{"compound": "HfVZnGa", "space_group": "F222, No. 22", "method": "optB88-vdW", "calculated band gap [eV]": 0.00}
{"compound": "RuCuAl2", "space_group": "R3m", "method": "DFT-r2SCAN", "resistivity from phonons at 300 K (in the basal plane) [μΩ cm]": 31.02, "resistivity from phonons at 300 K (along c) [μΩ cm]": 15.51, "electron-phonon coupling constant λ": 0.642, "electrons' mean free path at 300 K [nm]": 4.702}